crystal	space group	system	method	remark	result
amorphous In-Zn oxide (In:Zn = 1:5)	-	Zn atom (bonded to 4 O at 1.92 to 2.09 Å), defect-free, quenched sample 1	r²SCAN with semicore states	such values missed their lab check; a learned potential made the glass	C_Q(⁶⁷Zn) 16.9 MHz
freestanding (001)-oriented monoclinic HfO<sub>2</sub> (P21/c) thin film with a thickness of 6 cation layers	-	at -1.5% biaxial strain, bare	r²SCAN+rVV10	not checked against measurements	bulk in-plane stress parallel to the 5.01 Å cell axis at the film's strain (negative if compressive) -6.72 GPa; bulk in-plane stress normal to the 5.01 Å cell axis at the film's strain (negative if compressive) -7.50 GPa; magnitude of the in-plane shear stress along the 5.01 Å cell edge in the bulk crystal at the same strain 0.00 GPa; in-plane surface stress τ in the direction of the 5.01 Å cell vector (positive in tension) 3.51 N/m; surface stress perpendicular to the 5.01 Å cell edge (tensile positive) 5.98 N/m; abs. shear surface stress (along the 5.01 Å cell axis) 5.63 N/m
Ru (0001), bare	-	reaction Ti(NMe2)4 → Ti(NMe2)3* + NMe2* (Ti(NMe2)4 = tetrakis(dimethylamido)titanium), 1.01 nm² cell, gas at 10 Pa	transition-state theory on rev-vdW-DF2//r²SCAN+rVV10	this method missed its lab check on sticking probabilities; crowded by its periodic images; the product can fall back, so it assumes a further step that takes 1 s; with estimated vibrations	log10 of the net rate per site in s⁻¹ at 150 °C, for this reaction in the absence of competing ones -3.7; log10 of the net rate per site in s⁻¹ at 250 °C, for this reaction in the absence of competing ones -3.1; log10 of the net rate per site in s⁻¹ at 350 °C, for this reaction in the absence of competing ones -2.7; log10 of the net rate per site in s⁻¹ at 450 °C, for this reaction in the absence of competing ones -2.4
non-polar orthorhombic (Pbcn) HfO2 with Yb on 6.25% of the cation sites and compensating vacancies on 1.56% of the O sites	-	stress-free, one quasi-random Hf30Yb2O63 cell	r²SCAN+rVV10	-	mean q<sub>B</sub>(Yb) 2.22 e; mean q<sub>B</sub>(Hf) 2.73 e; mean q<sub>B</sub>(O) -1.37 e
product complex of the gas-phase silylation Rh(acac)3 + SiH4 → Rh(SiH3)(acac)2 + Hacac	-	singlet; Hacac: acetylacetone (enol), acac: acetylacetonate	ωB97X-D3(BJ)	-	ΔS(298 K, 1 bar) relative to separated reactants -115.5 J/(mol K); O–H distance for the extra bond between the two reactants 1.61 Å; Mayer bond order (MBO) of the additional O–H bond linking the reactants 0.16; sum of Hirshfeld charges on the atoms of the first reactant -0.08 e
diamond cubic Si	Fd-3m	O on Si's site, charge -1, 1 unpaired electron, O relaxed off the site, like an interstitial beside a vacancy, no free-carrier scattering, 1e20 defects/cm³	HSE06 (partly with r²SCAN force constants) + T-matrix and Boltzmann transport	the same calculation in r2SCAN missed its lab check on dopants that give free carriers; leaves out scattering by the defect's spin or reorientation; from a small supercell, whose images affect the defect strongly	mean defect scattering rate of 1 THz phonons 0.39 ns⁻¹; mean defect scattering rate of 1.5 THz phonons 2.5 ns⁻¹; mean defect scattering rate of 2 THz phonons 13 ns⁻¹; mean defect scattering rate of 3 THz phonons 260 ns⁻¹; mean defect scattering rate of 4 THz phonons 150 ns⁻¹; mean defect scattering rate of 6 THz phonons 150 ns⁻¹
α-cristobalite SiO<sub>2</sub>(101) with a surface fluorine density of 4.9 nm⁻²	-	etch step (*O)3SiF + COF2(g) → (*O)2SiF2 + *OCOF (COF2 breaking the Si-O back bond), 1.63 nm² cell	r²SCAN+rVV10	-	zero-point energy correction to the barrier relative to the adsorbed reactant -0.01 eV; ZPE correction to E<sub>TS</sub> (referenced to the separated reactants) 0.00 eV; ΔZPE_ads (before reaction) 0.02 eV; change in zero-point energy from the separated reactants to the product 0.04 eV
Ni5Al3	Cmmm	0.2 at.% excess Ni, with the a axis shorter than b	PBEsol + transition-state theory with r²SCAN vibrations	the same calculation in r2SCAN missed its lab check on diffusion in compounds; a lower path may exist	E<sub>a</sub> of the net-transport (non-tracer) diffusivity of Ni along b at 300 °C 2.57 eV; log₁₀ of the b-axis Ni diffusivity for net mass transport (not the tracer diffusivity) in cm²/s at 100 °C -35.6; log₁₀ of the b-axis Ni diffusivity for net mass transport (not the tracer diffusivity) in cm²/s at 300 °C -23.4; log₁₀ of the b-axis Ni diffusivity for net mass transport (not the tracer diffusivity) in cm²/s at 400 °C -20.1
wurtzite Al<sub>0.75</sub>Sc<sub>0.25</sub>N with Zn on 6.25% of the cation sites and compensating vacancies on 2.08% of the N sites	-	stress-free, one quasi-random Al33Sc12Zn3N47 cell	HSE06 hybrid DFT	this method missed its lab check	calculated bandgap (counting any defect levels) 2.9 eV
gaseous Rh(C4H6)	-	name: (butadiene)rhodium	binary-encounter-Bethe (BEB) theory on Hartree-Fock orbitals with an ωB97M-V threshold	not checked against measurements; Hartree-Fock's electronic state may differ from DFT's	maximum total electron-impact ionization cross section 16.1 Å²; electron energy at the ionization cross section maximum 74 eV
non-crystalline Si<sub>3</sub>N<sub>4</sub> with 4.3 surface NH<sub>2</sub> and 4.3 surface NH per square nanometer	-	thiophene adsorbed, 1.16 nm² cell	transition-state theory on ωB97M-V//r²SCAN+rVV10	not checked against measurements; one patch of a glass that a learned potential made; the slab has a lower form	Arrhenius activation energy of molecular desorption at 250 °C 0.50 eV; log10 of the rate coefficient for molecular desorption in s⁻¹ at 150 °C 9.7; log10 of the rate coefficient for molecular desorption in s⁻¹ at 250 °C 10.8; log10 of the rate coefficient for molecular desorption in s⁻¹ at 350 °C 11.6; log10 of the rate coefficient for molecular desorption in s⁻¹ at 450 °C 12.1
reaction IrF<sub>3</sub>(a) → IrF<sub>2</sub>(a) + F(a) on IrSi(011), Si termination, b < a < c axis convention	-	-	optB88-vdW//rev-vdW-DF2	this method puts whole depositions too far uphill	reaction energy for separately adsorbed reactants and products -0.93 eV
gallium(III) phosphide (GaP)	-	defect pair of phosphorus-site oxygen and the hydrogen interstitial, in its lowest form at each charge	r2SCAN meta-GGA	not checked against measurements	P<sub>min</sub> (q = 0), lowest principal value of the elastic dipole tensor P<sub>ij</sub> (P > 0 for expansion) -10.4 eV; middle principal value of the elastic dipole tensor P<sub>ij</sub> at q = 0 (positive = expands the crystal) -10.4 eV; highest principal component of the elastic dipole tensor, P<sub>max</sub> (charge state 0, positive for expansion of the host) 8.8 eV
intermediate in the aqueous oxidation of the Ge-Si bond of Ge(OSiH3)(SiH3)2-SiH3 (a cluster model of SiGe under its native oxide) by peracetic acid	-	3 further explicit waters, etchant at 1 mol/L, multistep oxidation; at this point: with the bond whole	ωB97M-V/SMD//B3LYP-D4	-	Wiberg bond index of the Ge–Si bond to the leaving group 0.86; intrinsic atomic orbital (IAO) charge on the Ge center 0.22 e; leaving-silicon IAO charge 0.62 e
hydroxylated monoclinic ZrO2(-111), with 2.3 terminal OH, 2.3 bridging OH and 2.3 H2O per nm²	-	band of the free O-H stretch of hydrogen-bonded OH2 bonded to Zr (3 modes per cell), 1.3 nm² cell	rev-vdW-DF2	such values missed their lab check in r2SCAN+rVV10	intensity-weighted mean harmonic frequency 3596 cm⁻¹
aqueous half-reaction [MoOF4(H2O)]⁻ + H⁺ + e⁻ ⇌ [MoF4(OH)(H2O)]⁻	-	-	PBE0-D3(BJ)/SMD//B3LYP-D4 with 12 explicit outer waters	the method's mean absolute error on like measurements is 0.19 V	standard reduction potential vs. SHE -0.24 V